Q: What does r2SCAN+rVV10 give for the reaction SiH2(NEt2)2 → SiH(NEt2)2* + H* (SiH2(NEt2)2 = bis(diethylamino)silane) at a full inhibitor layer of aniline (bound by aniline → C6H6N* + ½ H2; 2.7 per nm²), less one molecule per cell, on clean (110) surface of tungsten (1.48 nm² cell) (remark: an unconfirmed saddle)?
A: The Bader charge of the reacting W atom at the transition state is 0.17 e, the Bader charge of the reacting Si atom at the transition state is 1.81 e and the Bader charge of the reacting H atom at the transition state is -0.38 e.